Calculated properties

## incoming F atom adsorbed on Mo(321) with 5.4 F per nm² already on the surface, cell cross-section 1.11 nm^2
rev-vdW-DF2 results
remark: this method missed its lab check on clean surfaces
chemisorption or physisorption energy (negative if bound): -5.12 eV
ΔE_ads relative to the clean surface (positive = weaker adsorption): 0.69 eV